Simulation summary

1. NaBiAsBr [No. 160], neutral As monovacancy, 28-atom cell: PBE+D3(BJ) total spin magnetic moment of the cell 0.997 μB, highest spin moment of any atom 0.118 μB
2. alpha-cobalt (10-10), 10.8 Å film: GGA-PBE surface energy 2.27 J/m²; vs experiment: Co (β (HCP), P63/mmc): mean surface energy = 2.1 J/m²
3. SnSiC2 [P63mc], (10-10) surface, 14.5 Å film: PBE+D3(BJ) E_vac − E_F 4.99 eV
4. IrCoSi4 (11-20) [No. 166], 7.7 Å film: GGA-PBEsol density of states within about 0.2 eV of the Fermi energy 0.500 states/eV per atom
5. Cd2HgZnTe4 [P3m1], Sb substituting for Te (next to 3 Hg and 1 Zn), 1 in 16: SevenNet-l3i5 (machine-learned potential) substitution energy E_sub 0.51 eV
6. ordered Zr0.5Ti0.5Si2 [No. 38], neutral Ti on the Zr site, 30-atom cell: GGA-PBEsol density of states within about 0.4 eV of the Fermi energy 0.296 states/eV per atom
7. ordered Sn0.5Si2Ge1.5C (010) [No. 8], 5.5 Å film: GGA-PBEsol E_vac − E_F 4.89 eV
8. BeZnS2 [P3m1], neutral S-on-Be antisite, under -3% of biaxial strain in the (0001) plane, 36-atom cell, from the pure elements: GGA-PBEsol (remark: doubtful: it includes the strain energy of another functional's geometry) formation enthalpy 4.12 eV
9. LiAlO2 [P41212], (001) surface, 7.9 Å film: PBE+D3(BJ) electron affinity χ 2.52 eV
10. ZrVF6 [I4/mmm], neutral Zr-on-V antisite, 32-atom cell: RPBE calculated occupied-unoccupied gap 0.000 eV
11. CaF2-type platinum dialuminide (111), 13.6 Å film: EAM (force field) surface energy 1.05 J/m²
12. monoclinic cobalt monogermanide (010), 9.3 Å film: GGA-PBEsol density of states within about 0.2 eV of the Fermi energy 0.842 states/eV per atom